Within PET-MAD-S 1.6 (machine-learned potential), ordered SrPt2Ga1.5Al0.5 (P-4m2, no. 115) (ε_[001] = +1%, uniaxial) is found to have a strain energy of 0.183 meV atom⁻¹ and a uniaxial normal stress (compression negative) of 0.287 GPa.